{"compound": "a-InZnO (In:Zn = 1:3)", "system": "Zn atom (bonded to 3 O and 1 H; to 4 O without the defect; 1.72 Å from the defect) at an O vacancy holding one H (charge -1; as H on metal; the missing O was bonded to 1 In and 3 Zn; nearest metals Zn at 2.0 Å, Zn at 2.1 Å, Zn at 2.4 Å, In at 2.5 Å and Zn at 3.1 Å)", "method": "HSE06 on r2SCAN geometries", "remark": "such values missed their lab check; a learned potential made the glass; it may ionize in a larger cell; metals trap two of the electrons, and in HSE06 such forms are almost never as stable as charge +1; includes a lasting rearrangement of the glass", "⁶⁷Zn quadrupole coupling constant (C_Q) [MHz]": 17.9}
{"compound": "the gas-phase dissociative electron attachment e⁻ + TiCl2(NH2)2 → TiCl(NH2)2⁻ + Cl", "method": "CCSD(T)//ωB97X-D3(BJ)", "remark": "not checked against measurements; some of this molecule's thresholds have a large triples correction; a ground state's spin is unsure", "0 K thermochemical limit for the reaction [eV]": 3.88}
{"compound": "amorphous In-Ga oxide (In:Ga = 1:1)", "system": "O atom (neighbours Ga at 1.86 Å (which has 4 O), In at 2.12 Å (5 O), In at 2.24 Å (6 O), In at 2.59 Å (6 O)), defect-free, quenched sample 2", "method": "HSE06 ΔSCF on r2SCAN geometries", "remark": "not checked against measurements; a learned potential made the glass", "XPS chemical shift ΔEb of the O 1s level relative to its mean in the defect-free film [eV]": 0.14}
{"compound": "neutral Ar atom interacting with a neutral Sn atom in vacuum", "system": "lowest state identified, atoms colliding head-on, vs. initial relative kinetic energy", "method": "scalar-relativistic MP2", "remark": "not checked against measurements", "closest-approach distance at 1000 eV [Å]": 0.593, "closest-approach distance at 3000 eV [Å]": 0.3994}